First-principles data

With RPBE, we obtain for C at the Σ9 (114)[1-10] symmetric tilt grain boundary in fcc Cu (one solute atom per 1.08 nm²) (remark: the same calculation in r2SCAN missed its lab check) a minimum segregation energy over all sites, relative to an interstitial site in bulk Cu (negative if bound) of -0.37 eV.